First-principles data

We ran rev-vdW-DF2//r2SCAN+rVV10 on MoCl5 adsorbed on a full inhibitor layer of ethanethiol (bound by EtSH → C2H5S* + ½ H2; 6.1 per nm²), less one molecule per cell, on clean W(110) surface (1.48 nm² supercell) (remark: not checked against measurements; the inhibitors move aside, over an unknown barrier) and found that its molecular ΔE_ads (negative for binding) is -3.82 eV.

When MoO2Cl2 adsorbed on a full inhibitor layer of chlorotrimethylsilane (bound by SiMe3Cl + H* → SiC3H9* + HCl; 2.7 per nm²), less one molecule per cell, on amorphous Al2O3 with 7.2 OH per nm² (1.11 nm² cell) is calculated with HSE06-D3(BJ)//r2SCAN+rVV10 (remark: not checked against measurements; one patch of a glass that a learned potential made; the slab has a lower form), the molecular ΔE_ads (negative for binding) is -1.21 eV.

When MoCl5 adsorbed on a full inhibitor layer of methanesulfonic acid (bound by MeSO3H + OH* → CH3SO3* + H2O; 3.4 per nm²) on amorphous SiO2 with 4.1 OH/nm² (1.45 nm² supercell) is calculated with HSE06-D3(BJ)//r2SCAN+rVV10 (remark: not checked against measurements; one patch of a glass that a learned potential made; the slab has a lower form), the molecular ΔE_ads (negative for binding) is -0.81 eV.

When Hf(NO3)4 adsorbed on a full inhibitor layer of acetic acid (bound by AcOH + NH2* → C2H3O2* + NH3; 4.3 per nm²) on a-Si3N4 surface bearing 4.3 NH2 groups and 4.3 NH groups per nm² (1.16 nm² supercell) is calculated with ωB97M-V//r2SCAN+rVV10 (remark: not checked against measurements; one patch of a glass that a learned potential made; the slab has a lower form), the molecular ΔE_ads (negative for binding) is -1.38 eV.

We ran r2SCAN+rVV10 on tetrakis(tert-butoxo)hafnium adsorbed on a full inhibitor layer of pyridine (bound by pyridine → pyridine*; 2.5 per nm²), less one molecule per cell, on clean Ru(0001) surface (1.57 nm² supercell) (remark: not checked against measurements) and found that its molecular ΔE_ads (negative for binding) is -1.16 eV.

When H2 adsorbed on a full inhibitor layer of acetylacetone (enol) (bound by Hacac + OH* → C5H7O2* + H2O; 3.3 per nm²) on amorphous HfO2 with 6.7 OH/nm² (1.19 nm² supercell) is calculated with HSE06-D3(BJ)//r2SCAN+rVV10 (remark: r2SCAN+rVV10 missed its lab check on layers' densities and losses; one patch of a glass that a learned potential made), the molecular ΔE_ads (negative for binding) is -0.16 eV.

We ran r2SCAN+rVV10 on 1,2-ethanedithiol adsorbed on bare TiN(100) surface (1.16 nm² supercell) (remark: not checked against measurements; its electronic state is in doubt) and found that its molecular ΔE_ads (negative for binding) is -1.22 eV.